Simulation summary

At the DFT-r2SCAN level, the (100) surface of NbAu in Cmme (d_slab = 3.6 Å) shows a mean nearest-neighbour (NN) spacing of 2.747 angstrom, a film thickness t from the outermost nuclear positions of 1.917 angstrom and a minimum distance between any two atoms of 2.698 angstrom.